A substitutional Cu impurity at the Ti site in anatase titanium(IV) oxide (I4₁/amd, #141) (charge -2, spin 1/2, about C2v symmetry, nucleus: Ti with 6 O at 1.85 to 2.01 Å, 3.72 Å from the atom with the most spin, mean of 2 alike) was studied in r²SCAN on HSE06 geometries (remark: hardly checked against measurements for such a metal; in a test radical the isotropic part was over 25% off the all-electron value), where its isotropic HFCC of titanium-47 equals -1.23 MHz and its ⁴⁷Ti anisotropic hyperfine coupling b (A∥ = a + 2b) equals -0.37 MHz.